Computed values

Crystal & Symmetry & Method & Volume per atom [Å³ per atom] \\
\hline
SnBeCu$_2$Te$_4$ & I$\bar{4}$2m, #121 & r2SCAN+rVV10 & 26.6 \\
kesterite-type ZnCu$_2$GeTe$_4$ & - & r2SCAN+rVV10 & 26.8 \\
Zn$_2$Sr$_3$ & Cmmm, #65 & DFT-r2SCAN & 36.4 \\
CuPdCa$_2$ & P2$_1$/m, #11 & DFT-r2SCAN & 23.5 \\